With HSE06, we obtain for an Al vacancy near the interface of pseudomorphic Al0.25Ga0.75N on GaN(0001) (6.1 Å into the Al0.25Ga0.75N from interface 2, the N face, (000-1), of GaN against Al0.25Ga0.75N, at a site bonded to 4 N) (remark: one site in one model; a metastable level; the defect moves or rebonds away from this site; a broken-symmetry spin state; this method missed its lab check; includes rebonding) an E_T,vert(+2→+1) − E_V(GaN) of 1.94 eV, a relaxation energy after the vertical transition from charge +2 to +1 of 0.95 eV and a ΔQ (+2/+1) of 12.0 amu^½ Å. Calculations on an H interstitial defect near the Si3N4–GaN(1-100) interface (within amorphous Si3N4, 4.6 Å off interface 2, attached to 1 N in charge state q = +1, to 1 Si in charge state q = -1) with HSE06 (remark: one site in one model; one charge is only metastable; this method missed its lab check; includes rebonding) yield an E_T,vert(0→+1) − E_V(GaN) of 1.06 eV, a relaxation energy after the vertical transition from charge 0 to +1 of 5.04 eV and a ΔQ (+1/0) of 3.4 amu^½ Å. With HSE06, we obtain for a near-interface V_Ga at Al2SiO5/GaN(0001) (depth 3.5 Å in GaN, interface 1 = Ga-polar (0001) GaN meeting Al2SiO5, 4 N nearest neighbours) (remark: one site in one model; the defect moves or rebonds away from this site; includes a wider rearrangement of the stack; not converged with the cell's size; this method missed its lab check; includes rebonding) an E_T,vert(+2→+3) − E_V(GaN) of 0.49 eV, a relaxation energy after the vertical transition from charge +2 to +3 of 1.10 eV and a ΔQ (+3/+2) of 4.4 amu^½ Å. With HSE06, we obtain for N on O's site near the interface of SiO2 on the polar faces of GaN (5.8 Å into the amorphous SiO2 from interface 1, the Ga face, (0001), of GaN against SiO2, at a site bonded to 2 Si) (remark: one site in one model; this method missed its lab check) an E_T,vert(+1→0) − E_V(GaN) of 1.87 eV, a relaxation energy after the vertical transition from charge +1 to 0 of 1.46 eV and a ΔQ (+1/0) of 2.1 amu^½ Å. Calculations on an N vacancy near the interface of pseudomorphic Al0.5Ga0.5N on GaN(0001) (6.2 Å into the GaN from interface 2, the N face, (000-1), of GaN against Al0.5Ga0.5N, at a site bonded to 4 Ga) with HSE06 (remark: one site in one model; this method missed its lab check) yield an E_T,vert(0→+1) − E_V(GaN) of 2.30 eV, a relaxation energy after the vertical transition from charge 0 to +1 of 0.81 eV and a ΔQ (+1/0) of 3.2 amu^½ Å.